PBEsol at r2SCAN's lattice gives a complex of a Zr-on-La substitution and an O self-interstitial (Zr_La–Oᵢ) in hexagonal La₂O₃ (charge state +1, 6-fold coordinated O site, C1 symmetry) an oxygen–oxygen bond distance in the defect centre of 1.458 Å.

RPBE at r2SCAN's lattice gives interstitial O in HfO2 in Pca21 (charge 0, at a 3-fold site of O, C1 symmetry) an oxygen–oxygen bond distance in the defect centre of 1.466 Å.

r2SCAN+rVV10 gives an O atom (bonded to O) of intact adsorbed O3 on bare (101) surface of anatase TiO₂ (surface coverage 0.86 nm⁻²) an internuclear distance of the oxygen-oxygen bond of 1.23 Å and a height above the topmost non-hydrogen atom of the adsorbate-free surface of 2.7 Å.

r2SCAN+rVV10 predicts that an O atom (in C10H10LaO3; bonded to O and C; one of 2 alike) of the adsorbed product of the step O-La(C5H5)2* + O3 → O-La(C5H5)(C5H5O3)* (earlier: LaCp3 binds at O-H and loses Cp as CpH) on hydroxylated α-cristobalite SiO₂(101) (single silanols, 4.9 OH/nm²) (surface coverage 0.61 nm⁻²) (remark: the product may have lower forms) has an internuclear distance of the oxygen-oxygen bond of 1.43 Å, an O–C bond length of 1.45 Å and a height above the topmost non-hydrogen atom of the adsorbate-free surface of 1.8 Å.